| Formula | Case | Method | Thermochemical threshold energy at 0 K [eV] |
|---|---|---|---|
| gas-phase dissociative ionization e⁻ + Et2O → CH3CH2OCH2 + CH3⁺ + 2 e⁻ | parent molecule: diethyl ether | CCSD(T)//ωB97X-D3(BJ) | 13.48 |